[DFT (r2SCAN)] Sr-Mg-Ag compound Sr3MgAg3 (C2/m, No. 12): Mg–Ag nearest-neighbor distance = 2.79 Å, NN Ag–Ag separation = 2.86 Å, Sr–Ag nearest-neighbor distance = 3.32 Å
[DFT (r2SCAN)] potassium neodymium erbium oxide K3Nd2ErO6 (C2/m, No. 12): Er–O nearest-neighbor distance = 2.29 Å, Nd–O nearest-neighbor distance = 2.41 Å, K–O nearest-neighbor distance = 2.77 Å
[DFT (r2SCAN)] Fe-Pt-Au compound Fe2Pt3Au (P4/mmm, No. 123): Fe–Pt nearest-neighbor distance = 2.63 Å, NN Au–Au separation = 2.77 Å
[DFT (r2SCAN)] La2Mn2GeSi (P4mm, No. 99): Mn–Si nearest-neighbor distance = 2.58 Å, Mn–Ge nearest-neighbor distance = 2.63 Å, La–Si nearest-neighbor distance = 3.17 Å, La–Ge nearest-neighbor distance = 3.18 Å